According to HISS, V2GaC (P6_3/mmc, #194) (+3.6% uniaxial strain along [11-20]) has an electronic density of states near the Fermi level (within about 0.2 eV) of 0.447 states/eV per atom, a strain energy of 14.07 meV per atom and a σ_uniaxial (tensile > 0) of 10.32 GPa. According to r2SCAN+D3(BJ), FrNa2AsSe4 (I-42m, #121) (on the lattice of FrNa2AsS4) has an average ε∞ of 4.553 and a direction-averaged n(0) of 2.134. At the r²SCAN level, ScZr3 (P4/mmm, #123) shows a mean atomic volume of 23.7 Å³/atom. According to LAK, Ti4PdAu (Cmmm, #65) (remark: doubtful: it includes the strain energy of another functional's geometry) has a ΔEf of -0.33 eV atom⁻¹. At the PET-MAD-S 1.6 (machine-learned potential) level, HfZr5Rh4Cu2 (I4mm, #107) shows a mean atomic volume of 17.6 Å³/atom. At the MS-PBEl level, Ti3GaC (Cmcm, #63) shows an electronic density of states near the Fermi level (within about 0.4 eV) of 0.631 states/eV per atom. At the GGA-PBEsol level, Zn2SiS4 (Fd-3m, #227) shows a ΔEf of -0.55 eV atom⁻¹. At the B1WC level, Cs2CaCd2S4 (C2/m, #12) shows a theoretical minimum direct energy gap of 2.943 eV. At the SevenNet-0 (machine-learned potential) level, molybdenum mononitride (MoN) (P6_3/mmc, #194) (+2.4% biaxial strain in the (11-20) plane, other dimensions held) (remark: without LO-TO splitting) shows a top zone-centre optical mode of 454 cm⁻¹. According to GGA-PBEsol, ScHfO (P4/nmm, #129) has a C33 of 193.0 GPa, a C44 of 100.1 GPa, a Drude plasma energy ħω_p averaged over directions of 3.976 eV, an ωp (basal plane) of 3.804 eV, a Drude ħω_p (c-axis component) of 4.299 eV and an orientation-averaged ρλ product of 13.12 10⁻¹⁶ Ω m². At the HSE level, PtFe2Ni (R-3m) shows a mean atomic volume of 13.3 Å³/atom. According to HSE, TiGeO4 (P2_12_12, #18) has a theoretical minimum direct energy gap of 3.950 eV.